| compound | space group | case | theory | remark | isotropic ⁶⁹Ga hyperfine coupling a [MHz] | axial ⁶⁹Ga hyperfine coupling b (A∥ = a + 2b) [MHz] |
|---|---|---|---|---|---|---|
| wurtzite gallium nitride | P63mc | F_N–In_Ga center, charge +1, spin 1/2, about Cs symmetry, nucleus: Ga with 4 N at 1.93 to 1.99 Å, 5.23 Å from the atom with the most spin | HSE | this charge is never the stable one; the isotropic part lacks core polarization | 24.0 | 1.54 |